With rev-vdW-DF2, we obtain for MoTa (R3̄m, no. 166) an electronic density of states near the Fermi level (within about 0.2 eV) of 0.756 states/eV per atom.